{"compound": "CsRbSiH6", "space_group": "F-43m", "method": "RPA@r²SCAN", "energy of mixing from Cs2SiH6 and Rb2SiH6 in the Fm-3m structure [meV/atom]": 6.252}